Computed values

With RPBE//r²SCAN+rVV10, we obtain for the reaction In-O-H* + Zr(NMe2)4 → In-O-Zr(NMe2)3* + HNMe2 (next cycle's ligand exchange; following O-H* + InMe3 → O-InMe2* + CH4 and then O-InMe2* + H2O → O-InMe(OH)* + CH4 and then O-InMe(OH)* + H2O → O-In(OH)2* + CH4; the grafted In is bonded to one O and one OH of the surface) on α-cristobalite SiO2(101) with 4.9 single silanols per nm² (1.63 nm² cell) (remark: r2SCAN+rVV10 missed its lab check on barriers; a barrierless path may exist; a lower path may exist; the starting surface has a lower form) a forward barrier from the adsorbed state of 0.17 eV, an E$_{TS}$ relative to the separated reactants of -0.15 eV, a reverse activation energy relative to the adsorbed products of 1.07 eV and an effective barrier with desorption included (largest climb from any state to a later one along the reaction path) of 0.28 eV.